* YNi₂Ga intermetallic in R3̄m, No. 166, (101̄0) face, 11.8 Å slab: r2SCAN surface formation energy 1.71 J/m²
* Rh₃NiGa₂ intermetallic in P3̄m1, No. 164, (112̄0) face, 8.4 Å slab: PBEsol DOS within ~0.2 eV of EF 0.979 states/eV per atom, spin polarisation of the electronic states near the Fermi level -15.66 %, largest atomic spin magnetic moment 0.449 Bohr magnetons
* AgAl₂Cu₂ intermetallic in P4/m, No. 83: SCAN+rVV10 formation energy per atom -0.23 eV/atom
* SbSeCl in C2/m, No. 12, isolated sheet, 2 layers thick: HISS E_vac − E_CBM 4.72 eV
* Bi₂Sb₄S₄Te₅, point defect Ge(Bi) (next to 2 S and 4 Te) in a sheet, 1-in-4 replacement: r2SCAN (remark: doubtful) net μ_spin per cell 1 Bohr magnetons
* Co₇Pt intermetallic in Immm, No. 71: SevenNet-l3i5 (machine-learned potential) average volume per atom 11.6 Å^3/atom
* Zn₂SiO₄-II: DD-RSH-CAM theoretical largest spacing between adjacent energy levels near the Fermi level 6.896 eV, theoretical energy separation between the highest filled and lowest empty states 6.896 eV [observed: Zn2SiO4 (willemite, R-3): band gap = 5.4 eV]
* V5Mo in C2/m, (110) surface, 11.0 Å film: v2-sregTM vacuum work function 4.04 eV